DFT results

Compound  Space group  System  Theory  Remark  Result  expt.
InGaAl4N6  Cm  O substituting for N (site 1 of 6), 1 in 24  r²SCAN+rVV10  -  energy of substitution -0.47 eV  -
GeSSe  P3m1, trigonal  neutral antisite S on the Se sublattice (site 1 of 2), periodic cell with 24 atoms  LAK  -  calculated electronic gap between occupied and empty levels 0.133 eV  -
ordered GaP0.5As0.5  P3m1, trigonal  (11-20) facet, 3.9 Å thick  DFT (PBEsol)  -  electron affinity 3.84 eV  -
Ga6AsSb5  Cm, monoclinic  -  r2SCAN meta-GGA  -  average bond length from Ga to its 4 closest atoms 2.624 angstrom  -
Cd2Sn2SSe3  R3m, rhombohedral  neutral vacancy on the Cd sublattice (next to 3 S and 3 Se), 32-atom cell, μ_i = μ_i(pure element)  DFT (PBE)  doubtful: it includes the strain energy of another functional's geometry  formation enthalpy 0.32 eV  -
BaClBr  P4/nmm, tetragonal  (100) facet, 9.9 Å thick  DFT (PBE)  -  calculated electronic band gap 4.71 eV  -
platinum ditelluride  -  two-dimensional structure  DFT (PBE)  -  calculated electronic band gap 0.74 eV  -
m-hafnia  -  (010) facet, 7.8 Å thick  AM05  doubtful: it includes the strain energy of another functional's geometry  specific surface energy 2.57 J/m^2  -
NbSiC2  P63mc, hexagonal  -  DFT (PBE)  -  average DOS within approximately ±0.2 eV of the Fermi level 0.423 states/eV per atom  -
quartz (silicon dioxide)  P3121, trigonal  -  SCAN  doubtful: it includes the strain energy of another functional's geometry  ΔE_f -3.09 eV atom⁻¹  formation enthalpy = -911 kJ/mol, or -3.15 eV/atom (α-quartz, 298 K)
MoIrCuAl6  I4mm, tetragonal  -  DFT-LDA  -  lattice parameter along the a axis 3.985 angstrom; c-axis length 18.67 angstrom; mass density 5.752 g/cm3; average nearest-neighbor distance 2.495 angstrom; separation of the closest pair of atoms 2.453 angstrom  -
Li2Ag2Cl3Br  R3m  (11-20) surface, 9.5 Å film  DFT (PBEsol)  -  specific surface energy 0.24 J/m^2  -
Mo3B2  P4/mbm, tetragonal  -  DFT (PBE)  -  average DOS within approximately ±0.2 eV of the Fermi level 0.543 states/eV per atom  -
barium pernitride  C2/c, monoclinic  (010) facet, 8.7 Å thick  r2SCAN meta-GGA  -  average DOS within approximately ±0.2 eV of the Fermi level 0.546 states/eV per atom  -
2H-zinc(II) selenide  -  neutral vacancy on the Se sublattice, periodic cell with 36 atoms  DFT (PBE)  -  average displacement of first-nearest-neighbor atoms away from the defect site -0.248 angstrom; largest displacement of a host atom 0.618 angstrom  -
L10 PtZn  P4/mmm  Pd substituting for Pt, 6.25% Pd  DFT (PBEsol)  -  average DOS within approximately ±0.4 eV of the Fermi level 0.222 states/eV per atom  -